Simulation summary

1. InAlS₃ (space group Cmc2₁), nanosheet, 1 layer: HSE06+D3 computed smallest direct gap 3.359 eV
2. Hf₃PtCu₂Zn₃ (space group P6̄2m): r2SCAN density of states within about 0.2 eV of the Fermi level 0.678 states/eV per atom
3. BaZn2Sb2 (space group P-3m1), (11-20) surface, 4.5 Å film: r²SCAN+D3(BJ)-ATM electron affinity 2.6 eV
4. InGa₄AsSb₄ (space group Imm2), (100) surface, 4.3 Å film: r2SCAN electron affinity 3.8 eV
5. Zr3TiO8 (space group Cm): optB88-vdW (remark: doubtful: it includes the strain energy of another functional's geometry) formation energy -3.6 eV/atom
6. Au8Ag3 (space group C2/m), (100) surface, 13.2 Å film: r²SCAN+SOC density of states within about 0.2 eV of the Fermi level 0.262 states/eV per atom
7. Pd₈Si (space group I4/mmm): vdW-DF-C09 density of states within about 0.4 eV of the Fermi level 0.999 states/eV per atom
8. HfPt₂Cu (space group I4/mmm), (100) surface, 7.9 Å film: WC density of states within about 0.2 eV of the Fermi level 0.845 states/eV per atom
9. Ba₄Mn₃NiAs₄N₂ (space group P1): r2SCAN (remark: doubtful) volume 23 Å³/atom
10. FePt₃Ni₄ (space group Immm), (010) surface, 3.7 Å film: PBEsol work function 5.3 eV
11. Ba₃SrNb₂O₉ (space group P3̄m1), arsenic on the oxygen site (6-fold site), 1 in 18: LAK (remark: doubtful) net spin moment of the cell 0.374 μB, largest spin moment on one atom 0.133 μB
12. ThPt2B2C (space group I4/mmm), (100) surface, 5.7 Å film: PBEsol computed band gap 0.0 eV [experiment: bulk ThPt2B2C (LuNi2B2C type, I4/mmm): band gap 0 eV (a metal, no gap)]
13. Ta₂₄MoW₁₁ (space group Cm): OFR2 density of states within about 0.4 eV of the Fermi level 0.959 states/eV per atom
14. Zr3HfTi2Pd6 (space group Cmmm): PET-MAD-S 1.6 (machine-learned potential) highest zone-centre vibration of the computed cell 228.5 cm⁻¹, energy of mixing from ZrTiPd2 and ZrHfPd2 in the P4/mmm structure 5.853 meV/atom
15. CuCdHgAlS₄ (space group I4̄): r2SCAN hole mass (harmonic mean over directions) 0.487 m_e, shear modulus (Hill average) 24.67 GPa, Young's modulus (Hill average) 66.41 GPa, elastic constant C11 93.18 GPa, elastic constant C12 62.38 GPa, elastic constant C13 61.80 GPa
16. Cd2Zn2S3Se (space group R3m), Sb substituting for Cd (site 1 of 2), 1 in 8: TM (remark: doubtful: it includes the strain energy of another functional's geometry) substitution energy 2.7 eV
17. anti-CdI2-type tantalum hemicarbide, gold on the tantalum site, 1 in 18: PET-OMAD-S (machine-learned potential) substitution energy 3.2 eV
18. MoZnInF₆ (space group P312), (112̄0) surface, 11.0 Å film: PBEsol ionization potential 4.7 eV
19. Ru3Rh2CoAl6 (space group Immm), neutral Co-on-Ru antisite (site 2 of 2), 24-atom cell: BLYP density of states within about 0.4 eV of the Fermi level 0.374 states/eV per atom
20. Cu3Pd3Au6In4 (space group Fmmm): r2SCAN (remark: doubtful: the cell and its end members may not have kept one structure) energy of mixing from Pd3Au3In2 and Cu3Au3In2 in the Pmmm structure -0.929 meV/atom
21. Mg₂Co₂Ge (space group C2/m), zinc on the germanium site, 1 in 6: PBEsol density of states within about 0.4 eV of the Fermi level 0.590 states/eV per atom
22. Fe₅Sn (space group C2/m): PET-OMat-S (machine-learned potential) bulk modulus 132 GPa
23. CsNaPo (space group P4/nmm): r2SCAN volume 43 Å³/atom
24. ThCuPO (space group P4/nmm), (101) surface, 10.5 Å film: r2SCAN mean distance to the nearest neighbour 2.326 Å, distance between the film's outermost nuclei 9.721 Å, shortest distance between two atoms 2.279 Å